monoclinic hafnium oxide in P21/c, #14, Va_{O}–Sn_{Hf}, O sublattice position coordinated by 3 Hf atoms, mean separation 2.08 Å, total spin magnetization 0 μB (charge state 0), 1 μB (charge state -1)
functional: HISS
remark: the host also self-traps holes; such values missed their lab check
emission bandwidth at 0 K for hole capture by a center of charge -1: 0.45 eV

4H-SiC in P63mc, Mn on Si's site, on the quasi-cubic site of Si, net spin 3 μB at charge 0 and 4 μB at charge -1
functional: DD-r2SCAN
remark: such values missed their lab check
spectral width of the emission at T = 0 K (e⁻ capture, initial q = 0): 0.42 eV
emission bandwidth at 0 K for hole capture by a center of charge -1: 0.37 eV

beta-Si3N4 in P63/m, Os on Si's site, net spin 2 μB at charge +2 and 1 μB at charge +1
functional: HISS
remark: the spin is unsure; such values missed their lab check
spectral width of the emission at T = 0 K (e⁻ capture, initial q = +2): 0.56 eV